Computed values

r2SCAN run on LaMoSbO6 (P-1) finished: calculated energy gap = 2.33 eV
HSE06 run on Ir3OsSb3Te2S3 (R3) finished: calculated energy gap = 1.38 eV
HSE06 with spin-orbit coupling run on NaBi3O8 (Cmmm) finished: calculated energy gap = 0.59 eV
HSE06 run on CaAlGeN3 (P21) finished: calculated energy gap = 4.68 eV
r2SCAN+rVV10 run on MgZnSbN3 (Cmc2_1) finished: calculated energy gap = 0.29 eV
DD-r2SCANH run on Ca4H5(NH)(NH2) (Pmc21) finished: calculated energy gap = 4.92 eV
r2SCAN run on Fe2RhAl2 (I4/mmm) finished: calculated energy gap = 0.00 eV
HSE06 run on MgBeSi2P4 (P21) finished: calculated energy gap = 2.07 eV
HSE06 run on Ag2Be3O4 (R-3m) finished: calculated energy gap = 2.72 eV
r2SCAN run on BiAs3O6 (Pc) finished: calculated energy gap = 3.76 eV
HSE06 run on RhAs (Pnma) finished: calculated energy gap = 0.00 eV; vs observed: band gap 0 eV (B31, a metal, no gap)
DD-RSH-CAM with spin-orbit coupling run on Sr3Cd2P2Se2 (R-3m) finished: calculated energy gap = 2.22 eV
r2SCAN+D4 run on SbSe2 (C2/m) finished: calculated energy gap = 0.94 eV
HSE06 run on K2MgPd3S2 (P-3m1) finished: calculated energy gap = 0.47 eV
r2SCAN+rVV10 run on Zn2Sb(BO3)3 (C2/c) finished: calculated energy gap = 3.04 eV
r2SCAN+U run on Ba2ScWO6 (R-3m) finished: calculated energy gap = 0.76 eV